C2/m NbAs2(20-1) on Pna21 BiInO3(100) by r2SCAN+rVV10 with HSE06 band edges (remark: this method failed a lab check: a barrier's change between two metals on one substrate) -> hole injection barrier 2.15 eV
a-HfSiO4 with a crystalline Pt3Ag overlayer by r2SCAN with HSE06 band edges (remark: a learned potential made the glass; doubtful) -> hole injection barrier 3.17 eV
a-Sc0.6Mg0.4O1.3–4H-SiC interface by r2SCAN with hybrid band edges (remark: a learned potential made the glass) -> valence band offset (VBO, barrier for holes) 2.221 eV
a-Al2O3 with a largely disordered Hf3Ru overlayer, with 7 O/nm² at the interface by r2SCAN with HSE06 band edges (remark: a learned potential made the glass; doubtful) -> hole injection barrier 4.82 eV